Calculated properties

| Formula | Space group | Case | Functional | Average nearest-neighbour interatomic distance [angstrom] | Height difference between the highest and lowest nuclei in the film [angstrom] | Minimum interatomic distance [angstrom] |
|---|---|---|---|---|---|---|
| Ni | - | (001) facet, 21.1 Å film | PBE | 2.472 | 19.24 | 2.441 |
| HfMoAs4 | Cm | (010) facet, 5.0 Å film | PBEsol | 2.532 | 3.648 | 2.452 |